{"compound": "As1 Sb1 Se3", "space_group": "Pnma, no. 62", "system": "substitutional bromine on the selenium site (BrSe)", "method": "a hydrogen-like model (on r²SCAN+rVV10's band mass)", "remark": "a hydrogen-like estimate", "defect's deepest level by HSE06, from the nearer band edge [eV]": 0.00, "Br's donor level below the conduction-band bottom, by HSE06 [eV]": 0.00}
{"compound": "Ga1 In1 Te1", "space_group": "P3m1, no. 156", "method": "HSE", "density [g/cm³]": 6.16, "energy above competing phases [meV/atom]": 131}
{"compound": "Cd1 In4 S1 Sb4", "space_group": "R3m, no. 160", "system": "(11-20) face", "method": "RPBE", "remark": "on (11−20), C next to In, O to In and Sb", "barrier to splitting gaseous CO2 in RPBE [eV]": 2.076}
{"compound": "Al1 Mo3 Nb3 Sn1", "space_group": "R3, no. 146", "system": "(10-14) face", "method": "r²SCAN", "surface energy [J/m2]": 2.48}